According to r2SCAN meta-GGA, tetragonal ordered ZnS0.4Se0.4Te0.2 [I-4m2, #119] (remark: doubtful) has a reciprocal of the direction-averaged inverse hole effective mass of 0.352 m0. At the GGA-PBEsol level, cubic Zr3SiO8 [P-43m, #215] (+2.4% axial strain in the [110] direction) (remark: doubtful) shows a reciprocal of the direction-averaged inverse hole effective mass of 2.692 m0. At the DFT-LDA level, Mo2Se3Te [P3m1] shows a reciprocal of the direction-averaged inverse hole effective mass of 1.201 m0. At the GGA-PBEsol level, orthorhombic GaYN2 [Pmc2_1, #26] (at the lattice parameters of InGaN2) (remark: doubtful) shows a reciprocal of the direction-averaged inverse hole effective mass of 2.598 m0. At the PBE+D3(BJ) level, monoclinic Na2H2OSe [Pm, #6] (remark: doubtful) shows a reciprocal of the direction-averaged inverse hole effective mass of 0.962 m0. According to LAK, tetragonal ordered Mg0.5Zn0.5Se [P-4m2, #115] (+1% biaxial strain in (100), no Poisson relaxation) has a reciprocal of the direction-averaged inverse hole effective mass of 0.452 m0, a strain-induced change in total energy of 2.177 meV atom⁻¹ and an average in-plane stress (tensile positive) of 1.337 GPa. According to GGA-PBEsol, orthorhombic WCrMg2O8 [Amm2, #38] has a reciprocal of the direction-averaged inverse hole effective mass of 2.458 m0. At the GGA-PBE level, ZnCdW2O8 [P2] (-0.8% uniaxial strain along [100]) (remark: doubtful) shows a reciprocal of the direction-averaged inverse hole effective mass of 1.219 m0. According to GGA-PBEsol, monoclinic SnTiZn2O6 [C2/m, #12] (remark: doubtful) has a reciprocal of the direction-averaged inverse hole effective mass of 0.946 m0. According to LDA+U, trigonal ordered Zn0.5Cd0.5Se [P3m1, #156] ((0001) plane strained biaxially by +3.6%) has a reciprocal of the direction-averaged inverse hole effective mass of 0.229 m0, a strain-induced change in total energy of 18.87 meV atom⁻¹ and an average in-plane stress (tensile positive) of 3.370 GPa. According to LDA+U, tetragonal Mg3Sn5O8 [P4mm, #99] has a reciprocal of the direction-averaged inverse hole effective mass of 1.345 m0. According to GGA-PBE, Pb2HfSnO6 [P4/mmm] has a reciprocal of the direction-averaged inverse hole effective mass of 1.701 m0. According to rev-vdW-DF2, orthorhombic PAsO4 [Pnma, #62] (-2.4% biaxial strain in (001), no Poisson relaxation) has a reciprocal of the direction-averaged inverse hole effective mass of 2.758 m0. According to GGA-PBEsol, rhombohedral ordered Ge1.5Si1.5N4 [R-3m, #166] has a reciprocal of the direction-averaged inverse hole effective mass of 0.815 m0, a GH of 205.4 GPa, an E_Hill of 490.6 GPa, an elastic stiffness coefficient c11 of 584.6 GPa and an elastic stiffness coefficient c12 of 128.9 GPa. At the GGA-PBEsol level, monoclinic BiTa3N4O4 [Cm, #8] (remark: doubtful) shows a reciprocal of the direction-averaged inverse hole effective mass of 1.139 m0. At the GGA-PBEsol level, β-AlGaO3 shows a reciprocal of the direction-averaged inverse hole effective mass of 4.667 m0. According to GGA-PBEsol, rutile germanium(IV) oxide [P4_2/mnm, #136] ((100) plane strained biaxially by +2%) has a reciprocal of the direction-averaged inverse hole effective mass of 1.649 m0, a strain-induced change in total energy of 8.937 meV atom⁻¹ and an average in-plane stress (tensile positive) of 7.676 GPa. According to PBE+D3(BJ), monoclinic HfSSe [P2/m, #10] has a reciprocal of the direction-averaged inverse hole effective mass of 0.336 m0. According to r2SCAN meta-GGA, hexagonal HfSiC2 [P6_3mc, #186] has a reciprocal of the direction-averaged inverse hole effective mass of 0.473 m0. At the GGA-PBEsol level, rhombohedral GaBN2 [R3m, #160] (at a pressure of 10 GPa) shows a reciprocal of the direction-averaged inverse hole effective mass of 0.605 m0. According to GLLB-SC, trigonal ordered Mg2Ge0.5Si0.5O4 [P3m1, #156] (+0.8% axial strain in the [0001] direction) has a reciprocal of the direction-averaged inverse hole effective mass of 6.372 m0. According to GGA-PBEsol, HfTi3O8 [P2/m] (-1.5% biaxial strain in the (001) plane, other dimensions held) has a reciprocal of the direction-averaged inverse hole effective mass of 2.306 m0 and an average in-plane stress (tensile positive) of -8.425 GPa. At the DFT-LDA level, monoclinic MnCdSe2 [Cm, #8] ((010) plane strained biaxially by +1.6%) shows a reciprocal of the direction-averaged inverse hole effective mass of 0.961 m0 and a largest atomic spin magnetic moment of 4.556 μB. According to vdW-DF, trigonal ZrCaCSe [P3m1, #156] (remark: doubtful) has a reciprocal of the direction-averaged inverse hole effective mass of 2.179 m0. At the GGA-PBE level, Ca2ZnN2 [I4/mmm] (+1.6% biaxial strain in the (001) plane) shows a reciprocal of the direction-averaged inverse hole effective mass of 0.802 m0, a strain-induced change in total energy of 3.548 meV atom⁻¹ and an average in-plane stress (tensile positive) of 2.354 GPa. At the LAK level, MgLa2O4 [I4/mmm] shows a reciprocal of the direction-averaged inverse hole effective mass of 1.925 m0. According to GFN1-xTB (tight binding), monoclinic ordered MoS1.25Se0.75 [Cm, #8] ((100) plane strained biaxially by -3.6%) (remark: doubtful: it relaxed to a cell whose proportions differ from the given one's by over 8%) has a reciprocal of the direction-averaged inverse hole effective mass of 1.320 m0, a strain-induced change in total energy of 27.76 meV atom⁻¹ and an average in-plane stress (tensile positive) of -7.035 GPa. According to DFT-LDA, orthorhombic SnPbO2 [Cmc2_1, #36] (at a pressure of 4.5 GPa) has a reciprocal of the direction-averaged inverse hole effective mass of 1.652 m0. At the r2SCAN meta-GGA level, pyrochlore-type indium pyrosilicate (at a pressure of 6 GPa) shows a reciprocal of the direction-averaged inverse hole effective mass of 1.599 m0. At the GGA-PBE level, orthorhombic MgSiN2 [Pna21] (+2% uniaxial strain along [100], other dimensions held) shows a reciprocal of the direction-averaged inverse hole effective mass of 1.422 m0, a strain-induced change in total energy of 3.957 meV atom⁻¹ and a uniaxial tensile stress (negative in compression) of 5.981 GPa. According to GGA-PBE, monoclinic TiZnTl2S4 [C2/m, #12] (shear strain of +4.5% between the [100] and [010] directions) has a reciprocal of the direction-averaged inverse hole effective mass of 0.546 m0, a strain-induced change in total energy of 3.066 meV atom⁻¹ and a τ of 0.965 GPa. At the rVV10 level, tetragonal Ga2InP3 [I-4m2, #119] (-2.4% axial strain in the [100] direction) shows a reciprocal of the direction-averaged inverse hole effective mass of 0.177 m0.